{"formula": "amorphous Al2O3 with 7.2 F per nm²", "case": "reaction [C6H7N]* + MoO2Cl2 → [C6H7N]·MoO2Cl2 at a full inhibitor layer of aniline (bound by aniline → aniline*; 0.9 per nm²), 1.11 nm² cell", "xc": "r2SCAN+rVV10", "remark": "one patch of a glass that a learned potential made; the slab has a lower form", "q_Bader of the reacting Al atom at the transition state [e]": 2.59, "q_Bader of the reacting N atom at the transition state [e]": -1.27, "q_Bader of the reacting Mo atom at the transition state [e]": 2.48}
{"formula": "bare AlN(10-10)", "case": "etch step CH3Cl(g) → CH3 (on 1 Al and 1 N) + Cl (on 1 Al) (CH3Cl breaking its C-Cl bond), 0.93 nm² cell", "xc": "r2SCAN+rVV10", "remark": "charges from the smooth valence density", "QTAIM charge of the reacting Al atom in the transition state [e]": 2.39, "QTAIM charge of the reacting N atom in the transition state [e]": -2.15, "QTAIM charge of the reacting C atom in the transition state [e]": -0.02, "QTAIM charge of the reacting Cl atom in the transition state [e]": -0.61}